Simulation summary

compound, symmetry, method, density of states within about 0.4 eV of the Fermi level [states/eV per atom]
Mg6Pd5Sn, C2/m, DFT (PBEsol), 0.351